First-principles data

[PBEsol+D3(BJ)] AuHg2BSe2S2 (Pmn21) (remark: doubtful: it includes the strain energy of another functional's geometry): formation enthalpy = -0.1 eV atom⁻¹
[revTPSS] InSeS (P21/c) (remark: doubtful: it includes the strain energy of another functional's geometry): formation enthalpy = -0.4 eV atom⁻¹
[hybrid DFT (HSE06)] HgCdS2 (Cm): formation enthalpy = -0.5 eV atom⁻¹
[DFT (PBEsol)] BaSrIrGa (R3m): formation enthalpy = -0.4 eV atom⁻¹
[SCAN] Al4N2AsSb (Pmm2) (remark: doubtful: it includes the strain energy of another functional's geometry): formation enthalpy = -0.6 eV atom⁻¹
[DFT (r2SCAN)] VPdAl₂ (P4/mmm): formation enthalpy = -0.5 eV atom⁻¹
[DFT (PBEsol)] Mo₄SnPb₃O₁₆ (R3): formation enthalpy = -1.8 eV atom⁻¹
[DFT (PBEsol)] Pb₃MgS₂Se₂ (R3m): formation enthalpy = -0.7 eV atom⁻¹
[PET-OMAD-S (machine-learned potential)] SrLaAg₂P₂ (P3̄m1): formation enthalpy = -0.8 eV atom⁻¹
[PET-OMat-S (machine-learned potential)] MgBeZn4S6 (P3m1): formation enthalpy = -0.9 eV atom⁻¹
[SevenNet-l3i5+D3(BJ) (machine-learned potential)] Sc₃HF₂Br₃I₃ (Cm): formation enthalpy = -2.0 eV atom⁻¹
[DFT-LDA] ZnHfN₂ (P3m1) (remark: doubtful: it includes the strain energy of another functional's geometry): formation enthalpy = -1.3 eV atom⁻¹
[LAK] InAl₅As₆ (P3m1) (remark: doubtful: it includes the strain energy of another functional's geometry): formation enthalpy = -0.5 eV atom⁻¹
[DFT-LDA] SnCd₂SSe₂ (P3m1): formation enthalpy = -0.5 eV atom⁻¹
[PET-MAD-S 1.6 (machine-learned potential)] RbBr₂ (C2/m): formation enthalpy = -1.5 eV atom⁻¹
[MACE-MPA-0 (machine-learned potential)] Ti₅Ir₃ (P4/mmm): formation enthalpy = -0.8 eV atom⁻¹
[DFT (PBEsol)] CaMg₂S₃ (Immm): formation enthalpy = -1.7 eV atom⁻¹
[DFT-LDA] cubic CsK₂Sb: formation enthalpy = -0.5 eV atom⁻¹
[DFT-LDA] ZrGeO4 (Cmmm) (remark: doubtful: it includes the strain energy of another functional's geometry): formation enthalpy = -2.8 eV atom⁻¹
[MACE-MPA-0+D3(BJ) (machine-learned potential)] GaAlB2N4 (Amm2): formation enthalpy = -0.9 eV atom⁻¹
[PET-OMAD-S (machine-learned potential)] TaWGe₂Si₂ (Cmmm): formation enthalpy = -0.3 eV atom⁻¹
[r2SCAN+rVV10] YPd₆Al (P4/mmm) (remark: doubtful: it includes the strain energy of another functional's geometry): formation enthalpy = -0.7 eV atom⁻¹
[DFT-LDA] Sc₂Se₃ (P2₁/m) (remark: doubtful: it includes the strain energy of another functional's geometry): formation enthalpy = -1.7 eV atom⁻¹
[hybrid DFT (HSE06)] CsOsF₆ (R3̄): formation enthalpy = -2.3 eV atom⁻¹
[vdW-DF2] TaWCo4 (Cmmm) (remark: doubtful: it includes the strain energy of another functional's geometry): formation enthalpy = 0.1 eV atom⁻¹
[WC] NbRu (Pmmn) (remark: doubtful: it includes the strain energy of another functional's geometry): formation enthalpy = 0.1 eV atom⁻¹
[r2SCAN+SOC] YTaN₂ (R3̄m): formation enthalpy = -1.6 eV atom⁻¹
[DFT-LDA] In4Si3GeO14 (Pm) (remark: doubtful: it includes the strain energy of another functional's geometry): formation enthalpy = -2.3 eV atom⁻¹
[DFT (PBEsol)] Ag2AuIn (F-43m): formation enthalpy = -0.1 eV atom⁻¹
[DFT (r2SCAN)] VMo (Fd3̄m): formation enthalpy = -0.1 eV atom⁻¹
[PET-MAD-S 1.6 (machine-learned potential)] SrCuZn₂Sn (Imm2): formation enthalpy = -0.3 eV atom⁻¹
[SCAN] ZnPt₂In (Pmm2) (remark: doubtful: it includes the strain energy of another functional's geometry): formation enthalpy = -0.5 eV atom⁻¹